Within SOGGA, n-decane (C10H22) (remark: doubtful: it includes the strain energy of another functional's geometry) is found to have a formation energy of -0.2 eV/atom.
C18H14N2O2Te2 in P21/c was studied in r²SCAN+D3(BJ), where its formation energy equals 0.0 eV/atom.